Simulation summary

r2SCAN run on Cu3 La4 Ni1 [Pm, no. 6] finished: elastic constant (C46) = -0.7 GPa
r2SCAN+rVV10 run on Rb4Zn7As7 [Cmcm] finished: colour CIELAB (L*) = 61, colour CIELAB (a*) = -1, colour CIELAB (b*) = -5, colour CIELAB (C*) = 5
r2SCAN run on Ti8PdAu3 [P4/mmm] finished: field gradient Vzz (Pd) = -6.63 ×10²¹ V/m², field gradient's asymmetry (Pd) = 0.00, quadrupole coupling size (Pd) = 106 MHz, highest NQR line (Pd) = 31.7 MHz
r2SCAN run on Fe1 Pt12 Rh3 [P4/mmm, no. 123] finished: states at the Fermi level per eV per atom of its element (Fe 3d) = 0.58, states at the Fermi level per eV per atom of its element (Rh 4d) = 1.77, states at the Fermi level per eV per atom of its element (Pt 5d) = 0.99
r2SCAN run on Cu1 Pd6 Ta1 [P4/mmm, no. 123] finished: bulk modulus = 193 GPa
r2SCAN+rVV10 shifted to the HSE06 gap run on Br1 N1 Si2 Sr6 [Fm3̄m, no. 225] finished: refractive index at long wavelengths = 3.91, electronic permittivity = 15.3, refractive index at 589 nm = 3.48, onset of direct absorption at 1 per μm = 0.49 eV, calculated onset above band gap = 0.02 eV, onset of direct absorption at 10 per μm = 0.96 eV
r2SCAN run on HfCuGa2 [Cmcm] finished: formation energy = -0.36 eV/atom
r2SCAN run on Ge2 Ir1 Pd1 Y1 [I4̄m2, no. 119] finished: colour CIELAB (L*) = 76, colour CIELAB (a*) = -3, colour CIELAB (b*) = 8, colour CIELAB (C*) = 9
r2SCAN run on Ca2WO5 [P21/c] finished: mean Bader basin volume (Ca) = 11.8 Å³, mean Bader basin volume (W) = 8.6 Å³, mean Bader basin volume (O) = 14.1 Å³
r2SCAN run on Ag2 Cu1 F4 [C2/m, no. 12] finished: calculated least direct gap slope with log volume = 0.03 eV, log moment slope with log volume = 0.04, hydrostatic bulk modulus = 54.1 GPa
r2SCAN shifted to the HSE06 gap run on Cs2 Na1 O12 Pu3 [R3̄m, no. 166] finished: calculated onset above band gap = 0.43 eV, onset of direct absorption at 10 per μm = 3.02 eV, direct absorption at 589 nm = 0.00 per μm, efficiency of an ideal solar cell 0.5 μm thick by direct absorption = 6.1 %
HSE06 run on C₂₀H₆F₁₂O₁₂S₄ [P1̄, no. 2] finished: calculated band gap = 3.10 eV